Simulation summary

With r2SCAN+rVV10//rev-vdW-DF2, we obtain for the reaction AlH(CH3)2* → Al(CH3)2* + H* on Al-terminated RuAl(100) precovered with 1.9 chd per nm² (1.61 nm² cell, chd: 1,3-cyclohexadiene) (remark: the same calculation in rev-vdW-DF2 missed its lab check on clean surfaces' barriers; the program warned about an electronic state) an energy barrier for the surface reaction from the adsorbed initial state of 1.26 eV, a reverse activation energy relative to the separately adsorbed products of 0.77 eV and a transition-state energy relative to the gas-phase reactant of -1.07 eV.

Calculations on a Si vacancy with added 3 H near the interface of pseudomorphic Si0.5Ge0.5 on Si(001) (3.4 Å into the Si from interface 1) with r²SCAN (remark: one site in one model; not checked against measurements) yield a passivation energy gain relative to 3 free H atoms (positive = bound), for charge +1 both with and without the added atoms of 9.06 eV, a passivation energy gain relative to 3 free H atoms (positive = bound), for charge 0 both with and without the added atoms of 9.13 eV, an E_bind (positive = bound) referenced to 3 H atoms in vacuum, EF = EV of Si₀.₅Ge₀.₅ of 9.13 eV, an Eb(3 H), free-atom reference, positive if bound, EF = E_VBM + Eg/2 of Si₀.₅Ge₀.₅ of 8.89 eV and a binding energy relative to 3 free H atoms (positive if bound), Fermi level at the CBM of Si₀.₅Ge₀.₅ of 8.65 eV.